- the aqueous cleavage of the Si-Si bond of Si(OH)-Si at a corner of a ten-atom cage cut from silicon and capped with H, as on a (111) face (a cluster model of silicon) by F⁻, 3 further explicit waters, etchant at 1 mol/L, associative path: PBE0-D3(BJ)/SMD//B3LYP-D4 (remark: this method missed its lab check) Gibbs free energy of the reactant complex relative to the separated reactants at 25 °C 15.9 kJ/mol, Gibbs free energy change at 25 °C from the separated reactants to transition state 1 (Si-F bond-forming step) 50.1 kJ/mol, Gibbs energy change from the separated reactants to the first intermediate (adduct) at 25 °C 40.1 kJ/mol, G(INT2) − G(separated reactants) at 25 °C (bond broken, new group on the center) 58.4 kJ/mol, free energy of the H-transfer transition state TS3 relative to the isolated reactants at 25 °C 70.0 kJ/mol, ΔG(separated reactants → product complex) at 25 °C -23.6 kJ/mol
- breaking of the Ga-As bond in a cluster model of GaAs, GaCl$_2$(H$_2$O)-AsH$_2$, on reaction with HBr in the aqueous phase, 3 more waters included explicitly, 1 mol dm⁻³ etchant with its components already associated, metal first takes up the new ligand: ωB97M-V/SMD//B3LYP-D4 (remark: this method missed its lab check; includes the metal's uptake of water; the metal may hold too few waters) Gibbs free energy of the reactant complex relative to the separated reactants at 25 °C 10.0 kJ/mol, Gibbs free energy of the first transition state (H transfer) relative to the separated reactants at 25 °C 47.2 kJ/mol, Gibbs energy of the first intermediate relative to the separated reactants (with the bond whole and no new group other than water on the metal, 25 °C) 15.5 kJ/mol, G(TS2) − ΣG(isolated reactants) for the Ga–Br bond-forming step at 25 °C 31.8 kJ/mol, Gibbs free energy of the second intermediate (bond intact, new non-water ligand on the metal) relative to the separated reactants at 25 °C 8.3 kJ/mol, ΔG(separated reactants → product complex) at 25 °C -20.5 kJ/mol
- the aqueous oxidation of the Si-H bond of Si(BH3⁻)(SiH3)(OH)-H (a cluster model of silicon with boron) by HO2⁻, 3 further explicit waters, etchant at 1 mol/L, multistep oxidation: PBE0-D3(BJ)/SMD//B3LYP-D4 (remark: this method missed its lab check; continuum solvation is poor at so high a charge) Gibbs free energy of the reactant complex relative to the separated reactants at 25 °C 14.3 kJ/mol, Gibbs free energy change at 25 °C from the separated reactants to transition state 1 (Si-O bond-forming step) 47.5 kJ/mol, ΔG(separated reactants → intermediate adduct) at 25 °C 44.4 kJ/mol, Gibbs free energy change from the separate reactants to transition state 2 (O–H bond formation, Si–H and O–O bond rupture, H transfer) at 25 °C 84.5 kJ/mol, ΔG(separated reactants → product complex) at 25 °C -418.4 kJ/mol
- the aqueous cleavage of the Ge-N bond of Ge(OH)3-NHGeH3 (a cluster model of germanium oxynitride) by acid hydrolysis with H3O⁺, 3 further explicit waters, etchant at 1 mol/L, associative path: ωB97M-V/SMD//B3LYP-D4 (remark: this method missed its lab check) Gibbs free energy of the reactant complex relative to the separated reactants at 25 °C -9.2 kJ/mol, Gibbs free energy change at 25 °C from the separated reactants to transition state 1 (Ge-O bond-forming step) -0.2 kJ/mol, Gibbs energy change from the separated reactants to the first intermediate (adduct) at 25 °C -15.0 kJ/mol, Gibbs free energy of the second intermediate (adduct) relative to the separated reactants at 25 °C 8.8 kJ/mol, ΔG(separated reactants → TS3, 25 °C) for Ge–N cleavage coupled with 2 H transfers 33.1 kJ/mol, ΔG(separated reactants → product complex) at 25 °C -41.6 kJ/mol
- aqueous cleavage of the Si-O bond of Si(OH)3-OH by HF with H3PO4, 3 more waters included explicitly, 1 mol dm⁻³ etchant with its components already associated, proceeds associatively: ωB97M-V/C-PCM//B3LYP-D4 (remark: this method missed its lab check) Gibbs free energy of the reactant complex relative to the separated reactants at 25 °C 23.7 kJ/mol, ΔG at 25 °C from the separated reactants to the first transition state (Si–F bond formation with hydrogen transfer) 64.8 kJ/mol, Gibbs energy change from the separated reactants to the first intermediate (adduct) at 25 °C 34.1 kJ/mol, Gibbs free energy of the second intermediate (adduct) relative to the separated reactants at 25 °C 19.3 kJ/mol, ΔG(separated reactants → Si-O cleavage TS3) at 25 °C 22.8 kJ/mol, ΔG(separated reactants → product complex) at 25 °C -3.6 kJ/mol
- the aqueous cleavage of the Si-O bond of Si(OSiH3)2(CH3)-OSiH3 (a cluster model of a low-k organosilicate) by NH2O⁻, 3 further explicit waters, etchant at 1 mol/L, associative path: LC-ωPBE-D3(BJ)/SMD//B3LYP-D4 (remark: this method missed its lab check) Gibbs free energy of the reactant complex relative to the separated reactants at 25 °C 38.2 kJ/mol, Gibbs free energy change at 25 °C from the separated reactants to transition state 1 (Si-O bond-forming step) 44.7 kJ/mol, ΔG(separated reactants → intermediate adduct) at 25 °C 11.1 kJ/mol, Gibbs free energy of TS2 (Si–O bond cleavage) relative to the separated reactants at 25 °C 51.8 kJ/mol, ΔG(separated reactants → product complex) at 25 °C 15.9 kJ/mol
- Si–F bond-breaking reaction in the aqueous acid hydrolysis of Si(OH)$_2$F-F by H$_3$O⁺, associative attack at 1 molar etchant, with 3 more water molecules included explicitly: ωB97M-V/C-PCM//B3LYP-D4 (remark: this method missed its lab check; probably too high, as the hydronium must stay beside the bond) Gibbs free energy of the reactant complex relative to the separated reactants at 25 °C 39.9 kJ/mol, Gibbs free energy change at 25 °C from the separated reactants to transition state 1 (Si-O bond-forming step) 66.1 kJ/mol, Gibbs energy change from the separated reactants to the first intermediate (adduct) at 25 °C 57.9 kJ/mol, Gibbs energy ΔG at 25 °C of transition state 2 (2 hydrogen transfers) referenced to infinitely separated reactants 115.5 kJ/mol, Gibbs free energy of the second intermediate (adduct) relative to the separated reactants at 25 °C 76.5 kJ/mol, G(TS3, Si-F breaking + H transfer) − G(separated reactants) at 25 °C 101.1 kJ/mol
- oxidative attack of HO$_2$⁻ on the Si–Si bond of the Si(SiH$_3$)$_2$(OH)–SiH$_3$ cluster model of Si in water, stepwise oxidative pathway, 1 M etchant, 3 added explicit waters: ωB97M-V/SMD//B3LYP-D4 (remark: this method missed its lab check) Gibbs free energy of the reactant complex relative to the separated reactants at 25 °C -14.3 kJ/mol, Gibbs free energy change at 25 °C from the separated reactants to transition state 1 (Si-O bond-forming step) 16.3 kJ/mol, ΔG(separated reactants → intermediate adduct) at 25 °C 0.8 kJ/mol, G$_{rel}$ of TS2 (Si–O formation + Si–Si scission + O–O scission + H transfer, 25 °C, zero at isolated reactants) 15.3 kJ/mol, ΔG(separated reactants → product complex) at 25 °C -531.7 kJ/mol
- oxidation of the In–As bond in In(OH)$_2$(H$_2$O)-AsH$_2$ (a cluster model of InAs) by aqueous H$_2$O$_2$ in the presence of H$_3$O⁺, microsolvated by 3 additional waters, 1 M etchant with its components preassociated, oxidation via a stepwise route: r²SCAN-D4/SMD//B3LYP-D4 (remark: this method missed its lab check; includes the metal's uptake of water; the metal may hold too few waters) Gibbs free energy of the reactant complex relative to the separated reactants at 25 °C -64.2 kJ/mol, Gibbs energy of the first transition state relative to the separated reactants (As-O forms, O-O breaks and 2 H transfers, 25 °C) 4.4 kJ/mol, Gibbs energy of the first intermediate relative to the separated reactants (with the bond whole and no new group other than water on the metal after the oxidant has split, 25 °C) -308.6 kJ/mol, Gibbs energy ΔG at 25 °C of transition state 2 (2 hydrogen transfers) referenced to infinitely separated reactants -306.7 kJ/mol, Gibbs energy of the second intermediate relative to the separated reactants (with the bond whole and no new group other than water on the metal after the oxidant has split, 25 °C) -320.0 kJ/mol, ΔG(TS3, In–O formation) vs. separated reactants at 25 °C -308.0 kJ/mol
- Si–O bond-breaking reaction Si(OH)$_3$-OGe(OH)$_3$ + F⁻ in water (SiGe oxide cluster model), associative attack at 1 molar etchant, with 3 more water molecules included explicitly: ωB97M-V/C-PCM//B3LYP-D4 (remark: this method missed its lab check) Gibbs free energy of the reactant complex relative to the separated reactants at 25 °C -6.6 kJ/mol, Gibbs free energy change at 25 °C from the separated reactants to transition state 1 (Si-F bond-forming step) 23.3 kJ/mol, ΔG(separated reactants → intermediate adduct) at 25 °C -0.3 kJ/mol, Gibbs free energy of TS2 (Si–O bond cleavage) relative to the separated reactants at 25 °C 41.9 kJ/mol, ΔG(separated reactants → product complex) at 25 °C 17.3 kJ/mol
- Si–Ge bond oxidation in SiH(GeH$_3$)$_2$-GeH$_3$ (SiGe cluster model) by aqueous H$_2$O$_2$, oxidation in a single elementary step, 1 molar etchant, 3 more waters included explicitly: LC-ωPBE-D3(BJ)/SMD//B3LYP-D4 (remark: this method missed its lab check) Gibbs free energy of the reactant complex relative to the separated reactants at 25 °C 28.1 kJ/mol, Gibbs energy of the transition state relative to the separated reactants (Si-O forms, Ge-O forms, Si-Ge breaks, O-O breaks and 3 H transfers, 25 °C) 171.6 kJ/mol, ΔG(separated reactants → product complex) at 25 °C -379.1 kJ/mol
- the aqueous cleavage of the Si-O bond of Si(OSiH3)3-OH (a cluster model of SiO2) by water, 3 further explicit waters, in pure water, associative path: ωB97M-V/SMD//B3LYP-D4 (remark: this method missed its lab check) Gibbs free energy of the reactant complex relative to the separated reactants at 25 °C 15.9 kJ/mol, Gibbs energy change from the separated reactants to the first intermediate (adduct) at 25 °C 54.5 kJ/mol, Gibbs free energy of the second intermediate (adduct) relative to the separated reactants at 25 °C 81.7 kJ/mol, Gibbs energy of the third reaction intermediate (adduct) minus the summed Gibbs energies of the individual reactants at 25 °C 52.4 kJ/mol, ΔG(separated reactants → product complex) at 25 °C 17.8 kJ/mol